At the WC level, Ta3Ag2Au in C2/m, #12 shows an electronic DOS in a window of about ±0.4 eV centered on the Fermi energy of 0.838 states/eV per atom. At the HSE12+SOC level, HfTi3N2 in Imma shows an electronic DOS in a window of about ±0.4 eV centered on the Fermi energy of 0.305 states/eV per atom. At the optB88-vdW level, Ta2Nb3HfC6 in P3m1, #156 (cell parameters taken from Ta2Nb3VC6) shows an electronic DOS in a window of about ±0.4 eV centered on the Fermi energy of 0.312 states/eV per atom. According to r2SCAN+SOC, Al5Ga in C2, #5 has an electronic DOS in a window of about ±0.4 eV centered on the Fermi energy of 0.198 states/eV per atom. According to SCAN+rVV10, Ag2PbSTe2 in Cmc21 has an electronic DOS in a window of about ±0.4 eV centered on the Fermi energy of 0.504 states/eV per atom. According to rVV10, W4SSe7 in P3m1 has an electronic DOS in a window of about ±0.4 eV centered on the Fermi energy of 0.481 states/eV per atom. According to r2SCAN meta-GGA, Sc6As2PSe3 in C2/m, #12 has an electronic DOS in a window of about ±0.4 eV centered on the Fermi energy of 0.404 states/eV per atom, a highest Gamma-point phonon wavenumber of the calculated cell of 310.1 cm⁻¹ and a ΔH_mix relative to Sc2AsSe (P4/mmm) and Sc2PSe (P4/mmm) of -1.235 meV/atom. According to r2SCAN meta-GGA, FePdPt2 in P4/mmm, #123 has an electronic DOS in a window of about ±0.4 eV centered on the Fermi energy of 0.744 states/eV per atom, a spin polarization near E_F of -38.77 %, a highest Gamma-point phonon wavenumber of the calculated cell of 236.2 cm⁻¹, a max. atomic spin moment m_s of 3.574 Bohr magnetons and a ΔH_mix relative to FePt3 (Pm-3m) and FePd3 (Pm-3m) of -12.40 meV/atom. At the OFR2 level, Ti3MoWAl in I4/mmm shows an electronic DOS in a window of about ±0.4 eV centered on the Fermi energy of 1.002 states/eV per atom. According to DFT (PBEsol), Hf3Au6Zn2Ga in Immm, #71 (cell parameters taken from Hf3Rh6Zn2Ga) has an electronic DOS in a window of about ±0.4 eV centered on the Fermi energy of 0.279 states/eV per atom. According to DFT-LDA, BaCuGe3 in I4mm, #107 has an electronic DOS in a window of about ±0.4 eV centered on the Fermi energy of 0.267 states/eV per atom. According to HLE17, In2SbAlP3As in Pm has an electronic DOS in a window of about ±0.4 eV centered on the Fermi energy of 0.071 states/eV per atom.